Simulation summary

With AM05, we obtain for the cobalt palladium zirconium silicide CoPd3Zr2Si4 (space group C222) (remark: doubtful: it includes the strain energy of another functional's geometry) an energy of mixing from Co2ZrSi2 and Pd2ZrSi2 in the I4/mmm structure of 28.63 meV/atom.